AlSi3C3N(0 3 1) surface in Pmm2 / r²SCAN (remark: may be polar) / surface energy σ: 3.35 J m⁻²